the study of adsorption in HSE06+D4 (starting from r2SCAN+rVV10's structures) run on zinc-blende AlP, (110) surface finished: ΔE_H* (HSE06+D4) = 0.67 eV